We ran r2SCAN on Sr2Rh2Ge (#43) and found that its resistivity times mean free path along worst axis is 51.8 ×10⁻¹⁶ Ω m².
We ran r2SCAN on Sc2Mg2Zn (#139) and found that its resistivity times mean free path along worst axis is 22.3 ×10⁻¹⁶ Ω m².
We ran r2SCAN on Zr4AuZn3 (#25) and found that its resistivity times mean free path along worst axis is 97.0 ×10⁻¹⁶ Ω m².
When Sr3Mg2Ag4 (#12) is calculated with r2SCAN, the resistivity times mean free path along worst axis is 30.9 ×10⁻¹⁶ Ω m².
We ran r2SCAN on Gd5Pt3 (#193) and found that its resistivity times mean free path along worst axis is 33.5 ×10⁻¹⁶ Ω m² and its spin polarisation of current is 7 %.
We ran r2SCAN on Sc2Fe2Ga (#71) and found that its resistivity times mean free path along worst axis is 29.4 ×10⁻¹⁶ Ω m².
We ran r2SCAN on Ta2CAs (#194) and found that its resistivity times mean free path along worst axis is 13.8 ×10⁻¹⁶ Ω m².
We ran r2SCAN on Zr2TiNi2Pd2As4 (Pm) and found that its resistivity times mean free path along worst axis is 152 ×10⁻¹⁶ Ω m².